First-principles data

Within vdW-DF-C09, Li2AgBi (P4/mmm) (P4/mmm order with 67% unlike pairs) (remark: doubtful: it includes the strain energy of another functional's geometry) is found to have a total energy with respect to the Fm3̄m-ordered phase of 56.01 meV atom⁻¹.
Within DFT (PBEsol), Cs₂LiSbCl₆ (No. 123) (P4/mmm ordering, 33% unlike pairs) is found to have a total energy with respect to the Fm3̄m-ordered phase of 60.67 meV atom⁻¹.
Cs₂AuAsI₆ (No. 123) (P4/mmm ordering, 67% unlike pairs) was studied in DFT (PBE) (remark: doubtful: it includes the strain energy of another functional's geometry), where its total energy with respect to the Fm3̄m-ordered phase equals 7.666 meV atom⁻¹.
Within CHGNet 0.3.0 (machine-learned potential), Ba2ScNbO6 (P4/mmm) (P4/mmm order with 67% unlike pairs) is found to have a total energy with respect to the Fm3̄m-ordered phase of 16.00 meV atom⁻¹.
Sr2ZrTiO6 (P4/mmm) (P4/mmm order with 67% unlike pairs) was studied in DFT (PBE) (remark: doubtful: it includes the strain energy of another functional's geometry), where its total energy with respect to the Fm3̄m-ordered phase equals 13.30 meV atom⁻¹.
Within DFT (PBE), ordered Ba₀.₅Ca₀.₅TiO₃ (No. 123) (P4/mmm ordering, 33% unlike pairs) (remark: doubtful: it includes the strain energy of another functional's geometry) is found to have a total energy with respect to the Fm3̄m-ordered phase of -17.69 meV atom⁻¹.
Within SevenNet-0 (machine-learned potential), Ba₂FeMoO₆ (No. 123) (P4/mmm ordering, 33% unlike pairs) is found to have a total energy with respect to the Fm3̄m-ordered phase of 48.61 meV atom⁻¹.
Cs₂AgBiBr₆ (No. 123) (P4/mmm ordering, 33% unlike pairs) was studied in SevenNet-0+D3(BJ) (machine-learned potential), where its total energy with respect to the Fm3̄m-ordered phase equals 49.93 meV atom⁻¹.
MgSr₂TeO₆ (No. 123) (P4/mmm ordering, 33% unlike pairs) was studied in PET-OMAD-S (machine-learned potential), where its total energy with respect to the Fm3̄m-ordered phase equals 207.7 meV atom⁻¹.
MnPd2Sb (P4/mmm) (P4/mmm order with 67% unlike pairs) was studied in PET-OMat-S (machine-learned potential), where its total energy with respect to the Fm3̄m-ordered phase equals 39.28 meV atom⁻¹.
Ba₂LuNbO₆ (No. 123) (P4/mmm ordering, 33% unlike pairs) was studied in DFT-LDA, where its total energy with respect to the Fm3̄m-ordered phase equals 98.35 meV atom⁻¹.
Ti6AgAu (P4/mmm) (P4/mmm order with 67% unlike pairs) was studied in EAM (force field), where its total energy with respect to the Fm3̄m-ordered phase equals 0.370 meV atom⁻¹.
Within DFT (PBE), ordered W₀.₅Mo₀.₅O₃ (No. 123) (P4/mmm ordering, 33% unlike pairs) is found to have a total energy with respect to the Fm3̄m-ordered phase of -0.633 meV atom⁻¹.
Cs₂LiYCl₆ (No. 123) (P4/mmm ordering, 33% unlike pairs) was studied in rev-vdW-DF2 (remark: doubtful: it includes the strain energy of another functional's geometry), where its total energy with respect to the Fm3̄m-ordered phase equals 81.76 meV atom⁻¹.
Within r2SCAN meta-GGA, Cs₂PbSnBr₆ (No. 123) (P4/mmm ordering, 33% unlike pairs) is found to have a total energy with respect to the Fm3̄m-ordered phase of 0.383 meV atom⁻¹.
Within HSE03, Ba2ZrSnO6 (P4/mmm) (P4/mmm order with 33% unlike pairs) (remark: doubtful: it includes the strain energy of another functional's geometry) is found to have a total energy with respect to the Fm3̄m-ordered phase of 15.08 meV atom⁻¹.
Within DFT (PBE), BaPbSn₂O₆ (No. 123) (P4/mmm ordering, 33% unlike pairs) is found to have a total energy with respect to the Fm3̄m-ordered phase of 1.731 meV atom⁻¹.
Within PBE0, Sr₆SnPbO₂ (No. 123) (P4/mmm ordering, 67% unlike pairs) (remark: doubtful: it includes the strain energy of another functional's geometry) is found to have a total energy with respect to the Fm3̄m-ordered phase of 0.072 meV atom⁻¹.
LiSr₂ReO₆ (No. 123) (P4/mmm ordering, 67% unlike pairs) was studied in r2SCAN meta-GGA, where its total energy with respect to the Fm3̄m-ordered phase equals 213.4 meV atom⁻¹.
Within DFT (PBEsol), ordered SrHf₀.₅Ti₀.₅O₃ (No. 123) (P4/mmm ordering, 33% unlike pairs) is found to have a total energy with respect to the Fm3̄m-ordered phase of 14.01 meV atom⁻¹.
Cs₂NaLaCl₆ (No. 123) (P4/mmm ordering, 33% unlike pairs) was studied in r2SCAN meta-GGA, where its total energy with respect to the Fm3̄m-ordered phase equals 61.16 meV atom⁻¹.